Simulation summary

[r2SCAN+rVV10] Ge2TeS6 (C2): formation energy = -0.23 eV per atom
[r2SCAN meta-GGA] MnCu2 (Pmma): atomic volume = 12.4 Å3/atom
[r2SCAN+U] CoMnTiO4 (Imma): energy gain ΔE of the spin-spiral (SS) state vs. the lowest collinear state = 0.7 meV per magnetic atom, twist rate of the spin spiral = 240 ° per nm, spin-spiral wavelength λ = 15 angstrom, deviation from collinearity of the nearest mutually rotated spins in the spin spiral = 72 deg
[r2SCAN meta-GGA] Y4ZrSi (Pbcm): atomic volume = 28.4 Å3/atom
[HSE06 hybrid DFT] GaMoO3 (R-3): largest atom-resolved magnetic moment = 1.74 Bohr magnetons, μ_0M = 0.65 T
[r2SCAN meta-GGA] Y2NiIr (P21/m): formation energy = -0.66 eV per atom
[r2SCAN+rVV10] La2Th2Pu (Immm): calculated density = 10.37 g/cm³, signed distance to the hull of all other phases (positive above) = 45 meV atom⁻¹, atomization energy per atom = 4.93 eV per atom, Fermi-level density of states = 1.52 per eV per atom
[r2SCAN meta-GGA] Li2AgF6 (P42/mnm): atomic volume = 11.2 Å3/atom
[LAK] Zn2AlP5 (I-4): calculated density = 3.28 g/cm³, signed distance to the hull of all other phases (positive above) = 71 meV atom⁻¹
[r2SCANh] MgBe2H6 (C2/c): mean reaction energy for full H2 release = 0.47 eV per molecule, total releasable H2 content by weight = 12.50 %
[r2SCAN+rVV10] SnS3 (P21/m): atomic volume = 25.0 Å3/atom
[r2SCAN meta-GGA] U5Co3Ni (P3m1), (01-12) slab: surface formation energy = 1.74 J/m^2
[r2SCAN meta-GGA] Nb4VN6 (P6322): calculated density = 7.09 g/cm³, signed distance to the hull of all other phases (positive above) = 14 meV atom⁻¹, atomization energy per atom = 6.64 eV per atom, Fermi-level density of states = 0.21 per eV per atom
[AMSET (on r2SCAN's bands)] RhSCl (R-3m): μ_e in the photovoltaic cell = 24.3 cm²/Vs, hole drift mobility in the PV cell = 6.1 cm²/Vs
[r2SCAN meta-GGA] Th2OsAl3 (P63/mmc): magnetic moment per atom = 0.00 Bohr magnetons per atom
[r2SCAN meta-GGA] Ta2Fe4AlSi (P4/mmm): largest atom-resolved magnetic moment = 1.18 Bohr magnetons, μ_0M = 0.00 T, Fermi-level spin polarization magnitude = 0.00 %, energy change from FM to the most stable non-FM ordering = -57 meV per magnetic atom
[r2SCAN+DMFT at 600 K with a fixed double counting, paramagnetic] Zr3Co2Ni2Sn3 (I-4m2), double counting: fixed, bands: r2scan, kelvin: 600: paramagnetic DMFT band gap = 0.0 eV, maximum persistent local magnetic moment along one axis in the paramagnetic state (DMFT) = 1.25 Bohr magnetons, largest equal-time local moment ⟨m_z²⟩^(1/2) from dynamical mean-field theory (DMFT) = 1.63 Bohr magnetons
[r2SCAN meta-GGA] TiIn2C (C2): formation energy = -0.47 eV per atom
[r2SCAN meta-GGA] Ru2AgGe (P21): calculated density = 10.62 g/cm³, signed distance to the hull of all other phases (positive above) = 79 meV atom⁻¹, atomization energy per atom = 4.89 eV per atom, Fermi-level density of states = 0.53 per eV per atom
[r2SCAN+U] Mg2MnVO4 (I-4m2): bulk modulus K = 169 GPa
[HSE06 hybrid DFT] Pb2MgIrO6 (C2/m): calculated min. direct gap = 1.28 eV, calculated density = 9.69 g/cm³, signed distance to the hull of all other phases (positive above) = 76 meV atom⁻¹
[r2SCAN meta-GGA] Heusler Co2TiSn (Fm-3m), (110) surface: work function = 4.49 eV
[r2SCAN meta-GGA] Ga3N2 (Cmc21): magnetic moment per atom = 0.00 Bohr magnetons per atom
[HSE06 hybrid DFT] As9F (R3): calculated min. direct gap = 2.17 eV